Compound, Symmetry, Functional, Result
C24H12F8I2N6O2, P-1, r2SCAN+rVV10, average atomic basin volume of carbon from Bader analysis 9.5 Å3; average atomic basin volume of hydrogen from Bader analysis 5.3 Å3; average atomic basin volume of oxygen from Bader analysis 16.4 Å3; average atomic basin volume of nitrogen from Bader analysis 13.7 Å3; average atomic basin volume of iodine from Bader analysis 42.1 Å3; average atomic basin volume of fluorine from Bader analysis 15.1 Å3
Cl6 H1 Mo1 Tl1, P1, r2SCAN+U+rVV10, average atomic basin volume of thallium from Bader analysis 32.4 Å3; average atomic basin volume of molybdenum from Bader analysis 12.4 Å3; average atomic basin volume of hydrogen from Bader analysis 2.5 Å3; average atomic basin volume of chlorine from Bader analysis 29.0 Å3
Au5 La4 Rh2, P2/m, r2SCAN, average atomic basin volume of lanthanum from Bader analysis 21.4 Å3; average atomic basin volume of rhodium from Bader analysis 21.9 Å3; average atomic basin volume of gold from Bader analysis 27.5 Å3
Mg1 Rh1 Ti1 Zn1, P4mm, r2SCAN, average atomic basin volume of magnesium from Bader analysis 6.0 Å3; average atomic basin volume of titanium from Bader analysis 10.1 Å3; average atomic basin volume of rhodium from Bader analysis 24.8 Å3; average atomic basin volume of zinc from Bader analysis 21.9 Å3